Crystal, Space group, Theory, Result
intermetallic NbIr₂Pt, P4/mmm, r²SCAN, unscreened plasma energy of free electrons 5.06 eV; least unscreened plasma energy over polarisations 4.98 eV; lowest plasmon 13.33 eV; sunlight absorbed by an opaque piece 39 %; daylight through a 10 nm film 8 %; width of hyperbolic range 0.00 eV
CuTeSe₃, P1̄, r2SCAN+rVV10, elastic constant (C45) -4.1 GPa; elastic constant (C46) 1.3 GPa; elastic constant (C56) 6.9 GPa
Ba₃Pt₂InO₉ (barium platinum indium oxide), P6₃/mmc, r²SCAN, "electrons per atom (filled shells, In 5p) 0.7; band centre from the Fermi level (filled shells, In 5p) -4.59 eV; electrons per atom (filled shells, O 2p) 5.1; band centre from the Fermi level (filled shells, O 2p) -2.88 eV"
SrSnSe2F, P4/nmm, r²SCAN, colour CIELAB (L*) 52; colour CIELAB (a*) -4; colour CIELAB (b*) -18; colour CIELAB (C*) 18
ScZr₂Ni₄Ge₄ (scandium zirconium nickel germanide), Immm, r²SCAN, interband ε2 (0.5 eV) 33; interband ε2 (0.75 eV) 27; interband ε2 (1 eV) 23; interband ε2 (1.25 eV) 23; interband ε2 (1.5 eV) 25; interband ε2 (2 eV) 19
Np2MnIr3, R-3m, r²SCAN, colour CIELAB (L*) 81; colour CIELAB (a*) 2; colour CIELAB (b*) 4; colour CIELAB (C*) 5
SmTbO2Se, P3m1, r²SCAN, mean electron effective mass 0.63 m_e
Sr2NiPd3Sn4, P-4m2, r²SCAN, plasma frequency 4.81 eV; rms Fermi velocity 6.53 ×10⁵ m/s; resistivity times mean free path 14.2 ×10⁻¹⁶ Ω m²; lowest plasma frequency 3.18 eV; highest plasma frequency 5.45 eV; resistivity times mean free path along best axis 10.9 ×10⁻¹⁶ Ω m²